First-principles data

Calculations on PbGeSi$_{4}$N$_{8}$ (No. 82) with GGA-PBE yield a cell volume per atom of 11.3 Å³/atom.
With GGA-PBE, we obtain for TaNBr (No. 65) a cell volume per atom of 17.5 Å³/atom.
With LDA, we obtain for Ni$_{3}$Zn$_{3}$GaSb (No. 38) (pressure: 4 GPa) a density of electronic states g(E) within roughly 0.2 eV on either side of the Fermi level of 0.387 states/eV per atom.
With GGA-PBEsol, we obtain for Mo$_{9}$PtTiCu (No. 99) a ΔH$_{f}$ of 0.11 eV atom⁻¹.
Calculations on Mg$_{4}$TeSe$_{3}$ (No. 215) with HSE yield a theoretical band-gap energy of 3.03 eV.
With HSE, we obtain for a sheet of TiO2 an electron affinity χ of 4.93 eV.
Calculations on CsScHf$_{2}$O$_{6}$ (No. 38) with GGA-PBE yield a cell volume per atom of 14.5 Å³/atom.
With GGA-PBEsol, we obtain for RbSbF$_{6}$ (No. 148) ((10$\bar{1}$0)-plane biaxial strain: +1.2%) an elastic strain energy of -0.199 meV per atom and an average in-plane stress (tensile positive) of 0.343 GPa.
Calculations on AlInGa2Zn2O8 (Pm) (-0.5% uniaxial strain along [100]) with PET-OMat-S (machine-learned potential) yield a cell volume per atom of 11.4 Å³/atom.
Calculations on Er$_{2}$MnS$_{4}$ (No. 4) with GGA-PBE yield a length of lattice vector a of 3.759 Å, a b lattice parameter of 12.76 Å, a c of 6.427 Å and a β (conventional cell) of 106.9 deg.
With LDA, we obtain for La$_{3}$AlC (No. 221) (+1.2% [110]/[001] shear strain) a density of electronic states g(E) within roughly 0.2 eV on either side of the Fermi level of 0.736 states/eV per atom, an elastic strain energy of 0.419 meV per atom and a shear component of the stress tensor of 0.412 GPa.
With PBE+D4, we obtain for In$_{4}$TeSe$_{2}$S (No. 156) (P3m1 ordering, 0% unlike pairs) a cell volume per atom of 30.0 Å³/atom.
With PET-OMat-S (machine-learned potential), we obtain for Sr$_{2}$IrPdO$_{6}$ (No. 87) (remark: without LO-TO splitting) a maximum zone-center phonon frequency (no LO-TO splitting) of 636 cm-1.
Calculations on Na$_{2}$LiScF$_{6}$ (No. 225) with r²SCAN yield a cell volume per atom of 12.4 Å³/atom.
With GGA-PBEsol, we obtain for Ge$_{3}$Si$_{2}$ (No. 160) ((100)-plane biaxial strain: +3%) an average in-plane stress (tensile positive) of 4.619 GPa.
With PBE+D4, we obtain for Au$_{2}$Ag (No. 194) (at the lattice parameters of Au$_{2}$Cu) a density of electronic states g(E) within roughly 0.2 eV on either side of the Fermi level of 0.257 states/eV per atom.